Simulation summary

TiTaGe2Si2 in F222, (110)-oriented surface, 8.4 Å thick film / PBE / mean density of states in a window of roughly ±0.2 eV centred on EF: 0.601 states/eV per atom
Ru5Rh in C2/m, (100)-oriented surface, 6.5 Å thick film / r2SCAN / mean density of states in a window of roughly ±0.2 eV centred on EF: 0.954 states/eV per atom